Calculated properties

We ran r2SCAN+D3(BJ) on Sb2S2Se (R-3m) (remark: doubtful) and found that its directionally averaged hole effective mass (harmonic mean) is 0.803 m_0. When HfZrPdS6 (P1) (ε_biax = +2% in the (010) plane) is calculated with HLE16, the directionally averaged hole effective mass (harmonic mean) is 0.831 m_0. When C8H14O4 (P1) (at p = 1.5 GPa) is calculated with rVV10 (remark: doubtful), the directionally averaged hole effective mass (harmonic mean) is 3.326 m_0. We ran vdW-DF3-opt2 on C12H12Cl4N2Pt (P-1) (remark: doubtful) and found that its directionally averaged hole effective mass (harmonic mean) is 3.758 m_0. When Zn2Al2S2Se3 (P-3m1) is calculated with AK13, the directionally averaged hole effective mass (harmonic mean) is 0.622 m_0. We ran r²SCAN on Ca2CrTaO6 (C2/m) (remark: doubtful) and found that its directionally averaged hole effective mass (harmonic mean) is 5.673 m_0. When InSiTe3 (C2/m) is calculated with r2SCAN+D3(BJ), the directionally averaged hole effective mass (harmonic mean) is 0.420 m_0. We ran rVV10 on C14H8S2 (P2_1/c) (at p = 8 GPa) (remark: doubtful: the cell isn't fully relaxed) and found that its directionally averaged hole effective mass (harmonic mean) is 1.222 m_0. When ordered LiO4I0.5Br0.5 (I-4m2) is calculated with M11-L (remark: doubtful), the directionally averaged hole effective mass (harmonic mean) is 4.258 m_0. When BaLi2GeS4 (I-42m) is calculated with PBEsol, the directionally averaged hole effective mass (harmonic mean) is 0.881 m_0, the Hill shear modulus is 22.34 GPa, the Hill Young's modulus EH is 57.21 GPa, the Poisson's ratio (Voigt–Reuss–Hill average) is 0.281 and the isotropic aggregate VP is 4.674 km s⁻¹. We ran r²SCAN on ZnAlNO (Pmc2_1) and found that its directionally averaged hole effective mass (harmonic mean) is 0.984 m_0. We ran PBEsol on GaAl5SbAs5 (Pmm2) (+1.5% shear strain between [100] and [010]) and found that its directionally averaged hole effective mass (harmonic mean) is 0.222 m_0, its elastic strain energy is 0.442 meV per atom and its τ is 0.395 GPa. We ran LDA on Cd2ZnHgTe4 (Pmm2) (remark: doubtful: the gap is so narrow that the bands may be inverted) and found that its directionally averaged hole effective mass (harmonic mean) is 0.062 m_0. When LiH4PCO3 (P2_1/c) (+1.2% axial strain in the [010] direction) is calculated with r2SCAN+D3(BJ) (remark: doubtful: the cell may not be fully relaxed), the directionally averaged hole effective mass (harmonic mean) is 3.884 m_0, the elastic strain energy is 0.116 meV per atom and the uniaxial normal stress (compression negative) is 0.236 GPa. We ran SG4 on zinc telluride (ZnTe) (+1.12% shear, axes [110] and [001]) and found that its directionally averaged hole effective mass (harmonic mean) is 0.187 m_0, its elastic strain energy is 0.327 meV per atom and its τ is 0.350 GPa. In experiments on unstrained ZnTe (zincblende, F-43m), the hole mass is 0.65 m_e (300 K). We ran PBEsol on Pb4GaTaO8 (Cmmm) (on the lattice of Ba4GaTaO8) (remark: doubtful) and found that its directionally averaged hole effective mass (harmonic mean) is 0.522 m_0. We ran r²SCAN on HfSnS4 (P-4m2) and found that its directionally averaged hole effective mass (harmonic mean) is 0.749 m_0. We ran r²SCAN on ordered SnS0.4Se0.2Te0.4 (I4mm) (remark: doubtful: the gap is so narrow that the bands may be inverted) and found that its directionally averaged hole effective mass (harmonic mean) is 0.234 m_0. When Cd4Zn3S6Se (R3m) is calculated with WC, the directionally averaged hole effective mass (harmonic mean) is 0.408 m_0. We ran LDA on Li2InScSSe3 (P1) (in the Li2InAlSSe3 lattice) (remark: doubtful) and found that its directionally averaged hole effective mass (harmonic mean) is 0.953 m_0. We ran OFR2 on half-Heusler TiPdGe and found that its directionally averaged hole effective mass (harmonic mean) is 0.803 m_0. When In2GaSe2S (P3m1) (at 1 GPa) is calculated with HSE06+D3, the directionally averaged hole effective mass (harmonic mean) is 0.313 m_0. When CsBe4As3 (P4/mmm) is calculated with mBEEF, the directionally averaged hole effective mass (harmonic mean) is 0.289 m_0. We ran mBEEF on ordered Cd0.5Zn0.5Se0.75Te0.25 (C2) ((001) in-plane biaxial strain of +1%, no out-of-plane cell relaxation) and found that its directionally averaged hole effective mass (harmonic mean) is 0.267 m_0. We ran rev-vdW-DF2 on copper(I) dicyanamide (CuC2N3) (Cmcm) (+1% axial strain in the [001] direction) (remark: doubtful) and found that its directionally averaged hole effective mass (harmonic mean) is 1.125 m_0. We ran HSE06+D3 on tellurium dioxide (TeO2) (C2/c) (+3% shear, axes [100] and [010]) and found that its directionally averaged hole effective mass (harmonic mean) is 1.031 m_0, its elastic strain energy is 0.624 meV per atom and its τ is 0.458 GPa. We ran mBEEF on potassium thiogallate (KGaS2) (C2) and found that its directionally averaged hole effective mass (harmonic mean) is 1.909 m_0. We ran r2SCAN+rVV10 on InGaS3 (R3m) (remark: doubtful) and found that its directionally averaged hole effective mass (harmonic mean) is 0.789 m_0. We ran LDA on Ba2TlPCl2 (P-6m2) (ε_biax = +1.5% in the (0001) plane) (remark: doubtful) and found that its directionally averaged hole effective mass (harmonic mean) is 1.016 m_0. We ran HSE06 on r-BN (R3m) (at 6 GPa) (remark: doubtful) and found that its directionally averaged hole effective mass (harmonic mean) is 0.842 m_0. When C10H6Cl2N2S2 (P-1) (at p = 1 GPa) is calculated with SCAN+rVV10, the directionally averaged hole effective mass (harmonic mean) is 4.519 m_0. When LiLu2NbO6 (P2_1/c) (ε_biax = -1.6% in the (010) plane) is calculated with HSE06 (remark: doubtful), the directionally averaged hole effective mass (harmonic mean) is 2.892 m_0.